Computed values

At the PET-MAD-S 1.6 (machine-learned potential) level, F3 Hg3 N1 in Pm3̄m shows a lowest optical phonon at the zone centre (negative if imaginary) of 31.76 cm⁻¹.